Calculated properties

V_O plus 2 N replacing 2 neighboring O, near the a-HfO2/a-InGaZn4O7 heterointerface (a-InGaZn4O7 side of interface 1, d = 0.6 Å) was studied in HSE06 (remark: one site in one model; a metastable level; a nearby site is lower; a lower state of another sort isn't counted; includes a wider rearrangement of the stack; an unsure charge correction; this method missed its lab check), where its (+4/+3) charge transition level above the a-InGaZn4O7 VBM equals 1.26 eV.
Within HSE06, V_O–2H complex near the interface of a-Al2O3 on a-InGaZn4O7 (a-Al2O3 side of interface 1, d = 0.1 Å) (remark: one site in one model; the passivant doesn't stay bonded at the defect; this method missed its lab check) is found to have a (+4/+2) charge transition level above the a-InGaZn4O7 VBM of 1.70 eV.